1. Li2TaNbO6 (lithium tantalum niobium oxide) [C2/m], -2.4% [100] uniaxial strain: HSE06@PBE calculated lowest direct band-gap energy E_dir 5.745 eV
2. zinc-blende Si0.5Ge0.5, external pressure of 4 GPa: PBEsol calculated lowest direct band-gap energy E_dir 2.039 eV
3. CdPbSTe [R3m], fixed CdSnSTe cell: PBEsol (remark: doubtful: the gap is so narrow that the bands may be crossed or inverted) calculated lowest direct band-gap energy E_dir 0.892 eV
4. Ca2BiTaO6 (calcium bismuth tantalum oxide) [I4/m], external pressure of 8 GPa: HSE06@PBE calculated lowest direct band-gap energy E_dir 3.445 eV
5. ordered In0.5Ga0.5S [P-3m1], fixed InGaSe2 cell: LDA calculated lowest direct band-gap energy E_dir 0.332 eV
6. Hf2ZrSnO8 (hafnium zirconium tin oxide) [P1], +0.8% [001] uniaxial strain: HSE06@PBE calculated lowest direct band-gap energy E_dir 5.329 eV
7. ordered W0.5Mo0.5Te2, 2D sheet: HSE06@PBE calculated lowest direct band-gap energy E_dir 1.537 eV
8. MgO [Pm-3n]: HSE06@PBE calculated lowest direct band-gap energy E_dir 4.577 eV [measured: MgO (magnesia, Fm-3m): band gap = 7.8 eV]
9. WTe2, sheet: r2SCAN calculated lowest direct band-gap energy E_dir 1.127 eV
10. SnSe2 [P63mc], on the lattice of SnS2: r²SCAN+D3(BJ) calculated lowest direct band-gap energy E_dir 0.780 eV [measured: unstrained SnSe2 (CdI2 type, P-3m1): smallest direct gap = 1.97 eV (single crystal, 77 K, allowed direct transitions, optical absorption edge)]
11. CaFCl [P4/nmm]: r²SCAN+D3(BJ) calculated lowest direct band-gap energy E_dir 6.285 eV
12. BaSnZr2O6 (barium tin zirconium oxide) [P4/mmm], external pressure of 4 GPa: PBE0@PBE calculated lowest direct band-gap energy E_dir 5.019 eV
13. ordered Cd0.5Zn0.5Te [P-4m2], (001)-plane biaxial strain: -3%: HSE06@PBE calculated lowest direct band-gap energy E_dir 1.461 eV
14. ordered Hf0.5Zr0.5S2 [P-3m1], (0001)-plane biaxial strain: +0.8%: r²SCAN+rVV10 calculated lowest direct band-gap energy E_dir 1.662 eV
15. ordered Sn0.75Ge0.25S2, 2D sheet: HSE06 calculated lowest direct band-gap energy E_dir 2.123 eV
16. ordered Hf0.5Ti0.5Se2 [Pc]: HSE06 calculated lowest direct band-gap energy E_dir 1.096 eV